- ZnIn2Te4 (I-42m): r2SCAN directional harmonic mean hole mass ⟨1/mh*⟩⁻¹ 0.243 m_0
- 2H-stannic sulfide (P-3m1, trigonal): LDA (VWN) directional harmonic mean hole mass ⟨1/mh*⟩⁻¹ 0.672 m_0
- AlBGa2N8Zn6 (P1, triclinic): PBE+D3(BJ) directional harmonic mean hole mass ⟨1/mh*⟩⁻¹ 0.998 m_0, energy relative to the composition-weighted average of Zn3GaAlN4 and Zn3GaBN4 in their Cc forms -1.100 meV/atom
- Al2GaInSb4 (I-42m, tetragonal): PBEsol directional harmonic mean hole mass ⟨1/mh*⟩⁻¹ 0.089 m_0, G_Hill 27.08 GPa, Hill-averaged Young's modulus 68.95 GPa, Γ-point frequency of the computational cell's topmost phonon branch 315.6 cm-1, Poisson's ratio (Voigt–Reuss–Hill average) 0.273, empirically estimated Vickers hardness 4.089 GPa
- Pb3Bi5SbTe12, sheet: r2SCAN (remark: doubtful) directional harmonic mean hole mass ⟨1/mh*⟩⁻¹ 0.294 m_0
- Se2SnZn (R3m, rhombohedral): rev-vdW-DF2 directional harmonic mean hole mass ⟨1/mh*⟩⁻¹ 0.246 m_0
- SrBiSbO6 (P312): r2SCAN+rVV10 directional harmonic mean hole mass ⟨1/mh*⟩⁻¹ 3.829 m_0, G_Hill 44.39 GPa, Hill-averaged Young's modulus 115.3 GPa, Γ-point frequency of the computational cell's topmost phonon branch 647.5 cm-1, energy relative to the composition-weighted average of SrSb2O6 and SrBi2O6 in their P-31m forms 3.944 meV/atom, Poisson's ratio (Voigt–Reuss–Hill average) 0.298
- ordered Sb2Se1.5Te1.5 (C2/m, monoclinic), 2D sheet, 1 layer: PBE+D3(BJ) (remark: doubtful) directional harmonic mean hole mass ⟨1/mh*⟩⁻¹ 1.041 m_0
- GeHfO8Zr2 (Pmmm, orthorhombic): PBE directional harmonic mean hole mass ⟨1/mh*⟩⁻¹ 2.040 m_0
- ordered Sn0.75Si0.25O2 (P2/m, monoclinic): rVV10 directional harmonic mean hole mass ⟨1/mh*⟩⁻¹ 1.642 m_0
- AlAs5Ga2In2 (Cm, monoclinic): LDA directional harmonic mean hole mass ⟨1/mh*⟩⁻¹ 0.060 m_0
- BiSbTe3 (P2/m): r2SCAN+D4 directional harmonic mean hole mass ⟨1/mh*⟩⁻¹ 0.131 m_0 [lab value: BiSbTe3 (R-3m): hole mass 0.14 m_e (single crystal, cyclotron mass, field normal to sample surface, p-type metallic sample, Shubnikov-de Haas oscillations)]